formula  symmetry  method  enthalpy of formation [eV atom⁻¹]
SiAt₄O₁₂  P1̄, No. 2  r2SCAN  -0.70
La6Rh3C  P21/c  r2SCAN  -0.52